Formula, Space group, Case, Functional, Remark, Substitution energy [eV]
S₃Se₃Sn₂Zr, "P3m1, #156", "Cl substituting for S (Cl_S) (site 3 of 3), 1 in every 12 substituted", rVV10, -, -0.6
Zr6Sn2O, P4/mnc, "Ti substituting for Zr (13-fold site), 1 in 24", HSE, -, 0.5
MnHgTe2, R-3m, "In substituting for Hg, 1 in 7", DFT-LDA, doubtful: it includes the strain energy of another functional's geometry, -0.3
ordered Cd₀.₇₅Zn₀.₂₅S, "R3m, #160", "Li substituting for Zn (Li_Zn), 1 in every 4 substituted", r²SCAN, -, 0.5
Al₄Co₂Mn, "R3̄m, #166", "Fe substituting for Mn (Fe_Mn), 1 in every 6 substituted", r2SCAN+rVV10, doubtful: it includes the strain energy of another functional's geometry, 0.6
BaPbZn, "P6₃/mmc, #194", "Cd substituting for Zn (Cd_Zn), 1 in every 8 substituted", PET-OMat-S (machine-learned potential), -, -0.1
Ga₃O₁₄SbSi₂Sr₃, "P321, #150", "Cd substituting for Ga (Cd_Ga), 1 in every 6 substituted", SevenNet-0 (machine-learned potential), -, 3.5
AgInSe2, R-3m, "Co substituting for Ag, 1 in 7", r²SCAN, -, 1.3
Rh₃W, "P6₃/mmc, #194", "Cr substituting for Rh (Cr_Rh), 1 in every 18 substituted", r2SCAN+rVV10, doubtful: it includes the strain energy of another functional's geometry, 0.7
spinel Cu₂GeO₄, "I4₁/amd, #141", "Ir substituting for Cu (Ir_Cu), 1 in every 8 substituted", DFT-LDA, doubtful: it includes the strain energy of another functional's geometry, 2.3
SnZrNb2S8, P3m1, "Al substituting for Sn, 1 in 4", r2SCAN+rVV10+SOC, doubtful: it includes the strain energy of another functional's geometry, -1.1
Au₃In₃PdSn₂, "P3m1, #156", "As substituting for Sn (As_Sn) (10-fold site), 1 in every 8 substituted", PET-OMat-S (machine-learned potential), -, 0.6